PBEsol on rescaled r2SCAN geometries run on Cu (space group Fm-3m), substitutional-interstitial Mg-O pair (Mg on the Cu site), 108-site supercell (remark: not checked against measurements; only an order of magnitude, with no vibrational entropy) finished: log10 of the equilibrium association constant K = [XY]/([X][Y]) in dilute solution at 100 °C (pair and free-solute concentrations per host atom) = 10.9, log10 of the equilibrium association constant K = [XY]/([X][Y]) in dilute solution at 400 °C (pair and free-solute concentrations per host atom) = 6.4
PBEsol on rescaled r2SCAN geometries run on Al (space group Fm-3m), B-N pair (interstitial B and interstitial N), 108-site supercell (remark: not checked against measurements; takes r2SCAN's k-mesh correction, which is too large for this functional; only an order of magnitude, with no vibrational entropy) finished: log10 of the equilibrium association constant K = [XY]/([X][Y]) in dilute solution at 100 °C (pair and free-solute concentrations per host atom) = 3.9, log10 of the equilibrium association constant K = [XY]/([X][Y]) in dilute solution at 400 °C (pair and free-solute concentrations per host atom) = 2.7